Calculated properties

- ZrSn3S5Te3 (P3m1, no. 156): r²SCAN+D3(BJ) average DOS within approximately ±0.4 eV of the Fermi level 0.217 states/eV per atom
- Y6Al3O2 (I4/mmm, no. 139): LDA average DOS within approximately ±0.4 eV of the Fermi level 0.609 states/eV per atom
- Pt4Ni3Sn (I4/mmm, no. 139), spins ferromagnetic: LDA average DOS within approximately ±0.4 eV of the Fermi level 1.253 states/eV per atom, spin polarisation near the Fermi level -26.24 %, maximum local spin moment 0.518 Bohr magnetons
- TaCoS5 (Cmcm, no. 63): r²SCAN average DOS within approximately ±0.4 eV of the Fermi level 0.635 states/eV per atom
- BaNb5O8 (P4/m, no. 83), +1.5% biaxial strain in the (001) plane: r²SCAN average DOS within approximately ±0.4 eV of the Fermi level 0.170 states/eV per atom, E(ε) − E(0) 7.171 meV/atom, average in-plane stress (tensile positive) 5.606 GPa
- V2SSe3 (Pmn21), +3% biaxial strain in the (001) plane: TASK (remark: doubtful: the average over energy may be far from the value at the Fermi level itself, and can even change the other way) average DOS within approximately ±0.4 eV of the Fermi level 0.505 states/eV per atom
- Ta2WN3 (P3, no. 143), -3% biaxial strain in the (0001) plane: vdW-DF-cx average DOS within approximately ±0.4 eV of the Fermi level 0.400 states/eV per atom
- Li3MgPd4Zn4 (Cm): BLYP average DOS within approximately ±0.4 eV of the Fermi level 0.269 states/eV per atom
- Mn2PtAl3 (Pmmm, no. 47), spins up-up-down-down: HSE06 average DOS within approximately ±0.4 eV of the Fermi level 0.295 states/eV per atom, maximum local spin moment 3.345 Bohr magnetons
- Pt6Mn5Fe (C2/m, no. 12): HSE06 average DOS within approximately ±0.4 eV of the Fermi level 0.303 states/eV per atom, spin polarisation near the Fermi level -21.38 %, maximum local spin moment 4.373 Bohr magnetons
- Sn3NbS3Se5 (P3m1, no. 156): rev-vdW-DF2 average DOS within approximately ±0.4 eV of the Fermi level 0.250 states/eV per atom
- Mg3HfTi2Ag6 (Cmmm, no. 65), +1% uniaxial strain along [100]: r²SCAN average DOS within approximately ±0.4 eV of the Fermi level 0.570 states/eV per atom, spin polarisation near the Fermi level 18.34 %, maximum local spin moment 1.100 Bohr magnetons, E(ε) − E(0) 0.367 meV/atom, uniaxial stress (tension positive) 0.745 GPa